First-principles data

Task: estimate the r2SCAN+U result for Bi₃Ni₂O₁₄Sb₃ (space group No. 5).
Answer: volume 12.9 Å³/atom

Q: What does r2SCAN+rVV10 give for Bi₂S₂Te (space group No. 160)?
A: The volume is 28.9 Å³/atom.

Q: What does r2SCAN+rVV10 give for Cs₅F₂₈OReTa₄ (space group No. 1)?
A: The volume is 17.6 Å³/atom.

Task: estimate the r2SCAN result for TbPd2As2 (space group I4/mmm).
Answer: volume 18.4 Å³/atom